Computed values

crystal & symmetry & system & method & remark & result \\
\hline
Ba$_2$SbSnP & #11 & (0 1 0) slab, 9.2 Å thin film & PBEsol & - & valence band maximum below the vacuum level 3.58 eV \\
Fe$_5$S$_4$ & #87 & - & MS1 & - & density of states within about 0.4 eV of the Fermi energy 0.497 states/eV per atom; degree of spin polarisation around E$_F$ 34.65 %; largest single-site spin moment (m$_{max}$) 1.156 μB \\
Sc$_2$PdCu$_2$ & #127 & - & HSE12s & - & density of states within about 0.4 eV of the Fermi energy 0.613 states/eV per atom \\
Hf4MoPd3 & P4/mmm & (110) surface, 6.9 Å film & r2SCAN & doubtful & density of states within about 0.2 eV of the Fermi energy 1.004 states/eV per atom \\
Pb$_2$Sn$_2$S$_3$Se & #166 & - & LDA & - & volume 24.4 Å3/atom \\
Pt$_2$Sn$_3$ & #194 & - & MS-B86bl & - & density of states within about 0.4 eV of the Fermi energy 0.319 states/eV per atom \\
Sc$_{10}$Ge$_4$N$_3$ & #139 & C$_\text{N}$ (site 1 of 2), site fraction 1/6 & SevenNet-l3i5 (machine-learned potential) & - & substitutional energy 2.62 eV \\
Y$_3$PdIn$_5$ & #157 & - & r2SCAN & - & density of states within about 0.4 eV of the Fermi energy 0.316 states/eV per atom \\
TaVSn2Se8 & P-1 & - & MS-B86bl & - & magnetic moment 0.15 μB per atom \\
RuTlF$_6$ & #166 & - & PBEsol & - & bulk modulus B 17 GPa \\
V$_6$MoAl & #200 & Va$_\text{Mo}^{0}$, 32-atom cell, μ$_i$ = μ$_i$(pure element) & LDA & doubtful: it includes the strain energy of another functional's geometry & formation energy E$_f$ 3.51 eV \\
Ta$_4$PtNi & #124 & (1 0 1) slab, 5.9 Å thin film & HSE06 & - & calculated bandgap energy 0.00 eV \\
MnFe2Co2 & C2/m & - & PBEsol+DMFT & - & long-time d-shell moment in the paramagnet (maximum over sites) 0.754 μB; maximum equal-time d-shell moment 2.129 μB; quasiparticle mass enhancement 1.900 \\
MgPd$_6$Ga$_8$ & #148 & - & PBEsol & - & bulk modulus B 123 GPa \\
Ca$_3$La$_4$ & #139 & - & MACE-MPA-0 (machine-learned potential) & - & volume 39.2 Å3/atom \\
AuAl & #129 & (0 0 1) slab, 10.5 Å thin film & WC & - & work function φ 4.26 eV \\
rhombohedral BiAlO3 & R3c & - & RS-DDH & - & calculated widest band gap in the vicinity of the Fermi level 4.140 eV; calculated energy gap between occupied and unoccupied states 4.140 eV \\
Sc$_3$Ir$_2$Co & #164 & (10$\bar{1}$0) slab, 3.9 Å thin film & PBEsol & - & work function φ 2.56 eV \\
Ti$_4$TaMn & #12 & (0 1 0) slab, 6.6 Å thin film & r2SCAN & - & calculated bandgap energy 0.00 eV \\
TiRhCuSn & #216 & Hf$_\text{Ti}$, site fraction 1/8 & HSE06 & doubtful: it includes the strain energy of another functional's geometry & substitutional energy -0.17 eV \\
ZrTi$_3$Nb$_3$ & #11 & (0 0 1) slab, 14.6 Å thin film & MACE-MPA-0 (machine-learned potential) & - & specific surface energy 1.93 J/m2 \\
SrCa$_2$Te$_3$ & #164 & P$_\text{Te}$ (next to 6 Ca), dopant: P, 16.7% & HSE06 & - & calculated widest band gap in the vicinity of the Fermi level 1.030 eV; calculated energy gap between occupied and unoccupied states 0.755 eV; net spin magnetization integrated over the cell 1 μB \\
MgCd$_4$Se$_2$Te$_3$ & #8 & - & PBEsol & - & volume 31.4 Å3/atom \\
WTiC$_2$ & #25 & v$_\text{C}^{0}$ (next to 4 Ti and 2 W), 32-atom cell, μ$_i$ = μ$_i$(pure element) & HSE06 & doubtful: it includes the strain energy of another functional's geometry & formation energy E$_f$ 0.32 eV \\